crystal; space group; case; theory; formation energy [eV per atom]
monoclinic Pd7AgO12; P2/m, no. 10; -; r2SCAN; -0.5
triclinic In2Ca8O11; P1, no. 1; nonmagnetic calculation; r2SCAN; -2.8